Crystal, Symmetry, Case, Functional, Remark, Result, expt.
EuAsO2Cl, "P21/m, #11", -, r2SCAN+U, -, Curie temperature 3.9 K; molecular-field ordering temperature 6.6 K; θCW 6.6 K; magnon bandwidth W 0.78 meV; quadratic spin-wave dispersion coefficient 1.3 meV Å²; exchange stiffness A 0.04 pJ/m, -
Ti2Ni2Pt, P4/mbm, -, r2SCAN meta-GGA, -, electric field gradient Vzz at Pt 17.3 ×10²¹ V/m²; Pt quadrupolar asymmetry parameter ηQ 0.00, -
NaCrPuO6, "P21/c, #14", -, r2SCAN meta-GGA, -, size of the spin moment per plutonium atom with spin-orbit interaction included 2.24 μ_B, -
ZnTiO3, "Cmc21, #36", -, r2SCAN meta-GGA, -, hole effective mass including the polaron correction 5.7 mₑ, -
TeSe4, "Cc, #9", n-type carriers, r2SCAN + spin-orbit coupling, "The undoped crystal's own electrons and holes change the coefficient by 10 μV/K or more up to 10¹⁸ per cm³ at 600 K and up to 10¹⁹ at 900 K, and the second set's often at heavier doping and lower temperature too. Those values, of which some even have their sign reversed, hang on the gap, and on giving electrons and holes the same relaxation time. r2SCAN usually makes a gap too narrow. HSE06 gives these bands a gap of 1.09 eV", Seebeck coefficient at 900 K and a carrier concentration of 1e+18 cm⁻³ 100 μV/K, -
AlTi2VO6, P1, -, r2SCAN+U, -, Al root mean square displacement (1D RMSD) at 298 K 0.062 Å; Ti root mean square displacement (1D RMSD) at 298 K 0.061 Å; V root mean square displacement (1D RMSD) at 298 K 0.060 Å; O root mean square displacement (1D RMSD) at 298 K 0.068 Å, -
Cd2B2O5, "P-1, #2", "carbon incorporated on the oxygen sublattice (C_O), lattice site 2i, frac. coords [0.27, 0.7, 0.06]", r2SCAN with HSE06 band edges, -, (2−/−) CTL below the CBM 0.33 eV, -
BiSb3Te6, "R3m, #160", n-type carriers, r2SCAN + spin-orbit coupling, "The undoped crystal's own electrons and holes change the coefficient by 10 μV/K or more up to 10¹⁹ per cm³ at 300 K, up to 10¹⁹ at 600 K and up to 10²⁰ at 900 K, and the second set's often at heavier doping and lower temperature too. Those values, of which some even have their sign reversed, hang on the gap, and on giving electrons and holes the same relaxation time. r2SCAN usually makes a gap too narrow. HSE06 gives these bands a gap of 0.13 eV", Seebeck coefficient at 900 K and a carrier concentration of 1e+19 cm⁻³ 25 μV/K; Seebeck coefficient at 900 K and a carrier concentration of 1e+21 cm⁻³ -93 μV/K, -
Rb6I2Cl3, "C2/m, #12", -, HSE06 hybrid DFT, -, calculated Eg 0.6 eV, -
B-V2O5, "C2/c, #15", -, r2SCAN meta-GGA, -, electron polaron effective mass 2.6 mₑ; hole effective mass including the polaron correction 3.7 mₑ, -
Ca3Pt2Sn7, Cmmm, -, r2SCAN meta-GGA, -, electric field gradient Vzz at Pt -4.22 ×10²¹ V/m²; Pt quadrupolar asymmetry parameter ηQ 0.10, -
Li3SrFeN3, "R-3, #148", -, r2SCAN + spin-orbit coupling, -, local orbital moment on N for spin quantisation along the c axis 0.006 μ_B; Fe orbital moment for magnetization along the a axis 0.018 μ_B, -
TiRh2P12, C2/c, -, r2SCAN meta-GGA, -, energy above the convex hull 30 meV/atom, -
Eu3SbO6, R-3, -, HSE06 hybrid DFT, -, calculated Eg 0.1 eV, -
alpha-GeTe, -, -, DFT (PBEsol), -, B0 43 GPa, bulk modulus = 49.9 GPa
Zr4IrSi, "P4/mcc, #124", -, r2SCAN meta-GGA, -, electric field gradient Vzz at Ir -29.3 ×10²¹ V/m²; Ir quadrupolar asymmetry parameter ηQ 0.00, -
Ba6Hf5S16, I4/mmm, electrons, HSE06 + spin-orbit coupling, -, (PF/τ)_max (300 K) 4.1 ×10¹⁰ W/(m K² s); (PF/τ)_max (600 K) 14 ×10¹⁰ W/(m K² s); (PF/τ)_max (900 K) 28 ×10¹⁰ W/(m K² s), -
melt-quenched amorphous Te0.81Se0.14Ge0.05, -, -, r2SCAN with HSE06's shift, -, calculated optical band gap (Tauc) 0.706 eV, -
CuCrGeS4, Imma, -, r2SCAN + spin-orbit coupling, -, Cr orbital moment for magnetization along the a axis -0.016 μ_B; local orbital moment on Cr for spin quantisation along the c axis -0.016 μ_B, -
Bi2(SeO3)3, "P21/c, #14", n-type carriers, HSE06 hybrid DFT, -, (PF/τ)_max (600 K) 16 ×10¹⁰ W/(m K² s); (PF/τ)_max (900 K) 20 ×10¹⁰ W/(m K² s), -
ZnPdPt2O6, "Cmmm, #65", n-type carriers, HSE06 + spin-orbit coupling, -, Seebeck coefficient at 900 K and a carrier concentration of 1e+18 cm⁻³ -805 μV/K; Seebeck coefficient at 900 K and a carrier concentration of 1e+19 cm⁻³ -607 μV/K; Seebeck coefficient at 900 K and a carrier concentration of 1e+20 cm⁻³ -409 μV/K; Seebeck coefficient at 900 K and a carrier concentration of 1e+21 cm⁻³ -217 μV/K, -
CrPd5Pt2, "Pbam, #55", -, r2SCAN meta-GGA, -, Cr quadrupolar asymmetry parameter ηQ 0.55; electric field gradient Vzz at Pt -1.51 ×10²¹ V/m²; Pt quadrupolar asymmetry parameter ηQ 0.64, -
Cu2Al2Se3S, C2, -, r2SCAN meta-GGA, signs depend on the cell's orientation, Pockels coefficient r61 0.17 pm/V, -
MnCoRuSn, "F-43m, #216", -, r2SCAN + spin-orbit coupling, -, magnetocrystalline anisotropy constant -0.76 MJ/m³; magnetocrystalline energy -0.14 meV per magnetic atom, -